Simulation summary

Calculations on an O_F center in tetragonal CuF₄Sr (I4/mcm, no. 140) (1 in 16) with r²SCAN yield an energy of substitution of 3.47 eV.

With GGA-PBEsol, we obtain for a Si_As center in tetragonal AsPd₅Sc (P4/mmm, no. 123) (1 in 4) an energy of substitution of -0.96 eV.

With LDA, we obtain for a P_N center in tetragonal CaNNi (P4₂/mmc, no. 131) (1 in 8) (remark: doubtful: it includes the strain energy of another functional's geometry) an energy of substitution of 2.38 eV.

With r²SCAN, we obtain for a Ge_O center in powellite (CaMoO₄) (1 in 16) (remark: doubtful: the cell isn't fully relaxed) an energy of substitution of 7.56 eV.

Calculations on a Ru_Be center in tetragonal BeO (P4₂/mnm, no. 136) (1 in 16) with PET-OMat-S (machine-learned potential) yield an energy of substitution of 9.45 eV.

With r²SCAN, we obtain for a Hf_Sc center (next to 12 Al, 1 La and 3 Sc) in trigonal Al₈LaSc₃ (P3m1, no. 156) (1 in 9) an energy of substitution of 0.20 eV.

With GGA-PBEsol, we obtain for an Al_Co center in rhombohedral BiCoLa₃ (R-3m, no. 166) (1 in 7) an energy of substitution of 2.68 eV.

Calculations on a Pt_Pd center in hexagonal Cu₂PdSn₂ (P-6m2, no. 187) (1 in 6) with HSE (remark: doubtful: it includes the strain energy of another functional's geometry) yield an energy of substitution of 0.01 eV.